| Crystal | Symmetry | System | Method | Remark | net magnetic moment μ [Bohr magnetons per atom] |
|---|---|---|---|---|---|
| CrFe2ScN (chromium iron scandium nitride) | P4/mmm | lattice parameters set to MoFe2ScN values | optB88-vdW | - | 0.29 |
| CrTiHfN3 | Imm2 | - | WC | - | 0.36 |
| intermetallic CrRh4 | I4/m | uniaxial strain ε = -0.5% along [100] | GGA-PBEsol | - | 0.26 |
| SnFe3Ge2 | P6/mmm | - | r²SCAN | - | 1.10 |
| intermetallic Mn3Ga2Al | Cmmm | [010], [001] shear strain component = +3% | r²SCAN | - | 1.40 |
| intermetallic Fe7Al2 | P-3m1 | P = 9 GPa | GGA-PBEsol | - | 1.39 |
| intermetallic Yb3LuCo8 | P-4m2 | - | HSE | - | 0.89 |
| Co7Al | Fm-3m | -1.5% uniaxial strain along [001] | GGA-PBEsol | - | 1.20 |
| intermetallic TaTiFe4 | F-43m | lattice parameters set to HfTiFe4 values | GGA-PBEsol | - | 0.94 |
| intermetallic AgPtNiZn | I-4m2 | lattice parameters set to MgPtNiZn values | rSCAN | - | 0.01 |
| CrGa2O4 (chromium gallium oxide) | P-3m1 | - | GGA-PBEsol | - | 0.50 |
| MoCoRh5In | Pmmm | - | GGA-PBEsol | - | 0.06 |
| intermetallic Mn2FeZn | P4/mmm | - | TASK | - | 2.31 |
| corundum-type divanadium trioxide | - | - | SOGGA11 | - | 0.46 |
| MgMnSi (magnesium manganese silicide) | P4/nmm | - | vdW-DF-cx | not the ground state | 0.60 |
| 1T-vanadium(IV) telluride | P-3m1 | - | BEEF-vdW | - | 0.39 |